- gadolinium vanadate(001) surface (space group I4$_{1}$/a, No. 88), top layer 2 O, then GdV, from the bulk band edges: DFT-r2SCAN ionization potential 7.50 eV
- SrBiMnFeO6 (space group R3), (11-20) surface, ending in O over O and O, from the bulk band edges: r²SCAN+U ionization potential 6.38 eV
- silver(I) dichromate(100) surface (space group P$\bar{1}$, No. 2), top layer O, then O and O, from the bulk band edges: DFT-HSE06 ionization potential 7.76 eV
- La2ZnIrO6 (space group P21/c), (001) surface, ending in La2O2 over 2 O, from the bulk band edges: DFT-r2SCAN ionization potential 2.68 eV
- CdZnO2 (space group Pna21), (110) surface, ending in ZnO over ZnO, from the bulk band edges: DFT-r2SCAN ionization potential 6.37 eV
- C$_{14}$H$_{14}$MnN$_{10}$(100) surface (space group P2$_{1}$/c, No. 14), top layer N, then N, N (out of HN) and Mn, from the bulk band edges: DFT-HSE06 ionization potential 6.94 eV
- Cu$_{2}$BeGeTe$_{4}$(110) surface (space group I$\bar{4}$, No. 82), top layer CuBeTe$_{2}$, then CuGeTe$_{2}$, from the bulk band edges: r²SCAN+rVV10 ionization potential 5.26 eV
- Ca$_{2}$Rh$_{3}$O$_{8}$(110) surface (space group C2/m, No. 12), top layer O, then O and Ca, from the bulk band edges: DFT-HSE06 ionization potential 6.08 eV
- Ca$_{6}$GeO$_{8}$(100) surface (space group Fm$\bar{3}$m, No. 225), top layer O, then Ca$_{4}$O$_{2}$, from the bulk band edges: DFT-r2SCAN ionization potential 4.53 eV
- orthorhombic antimony sulfide(201) surface, top layer 2 Sb, then 2 S, 2 S, S (out of SbS), Sb (out of SbS), Sb, half a plane of S and 2 S, from the bulk band edges: r²SCAN+rVV10 ionization potential 5.76 eV
- rhombohedral K$_{2}$LiAlF$_{6}$(01$\bar{1}$2) surface, top layer K, then F, from the bulk band edges: DFT-HSE06 ionization potential 8.54 eV
- HgCd$_{2}$S$_{3}$(010) surface (space group Cmc2$_{1}$, No. 36), top layer HgCd$_{2}$S$_{3}$, then HgCd$_{2}$S$_{3}$, from the bulk band edges: r²SCAN+rVV10 ionization potential 6.17 eV
- RbHgSbSe$_{3}$(001) surface (space group P2$_{1}$/c, No. 14), top layer Hg, then Se, from the bulk band edges: DFT-HSE06 ionization potential 4.75 eV
- Th(C$_{2}$O$_{4}$)$_{2}$·2H$_{2}$O(011) surface (space group C2/c, No. 15), top layer 4 O, then O, from the bulk band edges: DFT-HSE06 ionization potential 8.48 eV
- ZnAl$_{4}$O$_{7}$(110) surface (space group C2/c, No. 15), top layer O, then Al, from the bulk band edges: DFT-HSE06 ionization potential 8.03 eV
- K$_{6}$HgSe$_{4}$(11$\bar{2}$0) surface (space group P6$_{3}$mc, No. 186), top layer K, then KSe, from the bulk band edges: r²SCAN+rVV10 ionization potential 3.11 eV